DFT results

At the HSE06 level, ZrLi2Na2O4 [#12] shows a calculated smallest valence-to-conduction band separation at the same k-point of 5.05 eV and a bandgap calculated with spin–orbit coupling (SOC) of 5.05 eV.

According to HSE06, CrP2O7 [#5] has a calculated smallest valence-to-conduction band separation at the same k-point of 1.96 eV.

According to HSE06, PdLaRbO3 [#12] has a calculated smallest valence-to-conduction band separation at the same k-point of 2.55 eV and a bandgap calculated with spin–orbit coupling (SOC) of 2.15 eV.

At the HSE06 level, C14H17NO [#2] shows a calculated smallest valence-to-conduction band separation at the same k-point of 3.98 eV and a bandgap calculated with spin–orbit coupling (SOC) of 3.97 eV.